DFT results

formula; symmetry; case; theory; remark; work function Φ [eV]
Ti₄AuIn₃(110) slab; No. 123; film 6.2 angstroms in thickness; HISS; -; 4.27
ZrSnS₂Te₂; No. 6; 2D form, 1-layer-thick film; SOGGA; doubtful; 5.42
Sc₅ZrIn₄(101) slab; No. 123; film 9.7 angstroms in thickness; DFT-PBEsol; -; 3.58
Au₂Ag₆Sb(010) slab; No. 71; film 8.7 angstroms in thickness; DFT-r2SCAN; -; 4.12
Au₃Sb₂(010) slab; No. 72; film 5.7 angstroms in thickness; DFT-r2SCAN; -; 4.65
AuBi₂F₁₂; No. 2; 2D form, 1-layer-thick film; rVV10; -; 9.52
Ti₃Ta(100) slab; No. 44; film 7.0 angstroms in thickness; DFT-r2SCAN; -; 3.32
TiCoGe; -; film with its surfaces parallel to the (10-10) planes, ca. 10 Å thick, in the ordered crystal's own setting, outermost Co sites occupied by Mo; DFT-HSE06; -; 4.14
VPd₃Cu₂; -; film with its surfaces parallel to the (101) planes, ~13 Å slab cut parallel to the {301} planes of the tetragonal parent structure; DFT-r2SCAN; -; 4.50
TiTaSb(100) slab; No. 139; film 4.0 angstroms in thickness; DFT-PBEsol; -; 4.28
MgMnGe(100) slab; No. 129; film 9.6 angstroms in thickness; r2SCAN+rVV10; doubtful; 4.22
Ba₃Al₂Sn₂(100) slab; No. 71; film 4.6 angstroms in thickness; DFT-HSE06; -; 2.33
Sc₃SiSe₂(100) slab; No. 71; film 7.6 angstroms in thickness; DFT-PBEsol; -; 3.70
Ag₂CuAl₂(10-11) slab; No. 166; film 7.4 angstroms in thickness; HISS; -; 4.12
LaCo2Zn5; -; (010) film, about 7 Å thick (on the ordered crystal's own axes), with Ag for the outermost Zn; HSEsol; -; 4.01
Sc₆SiSe₅(010) slab; No. 12; film 17.2 angstroms in thickness; r2SCAN+D3(BJ)-ATM; -; 2.92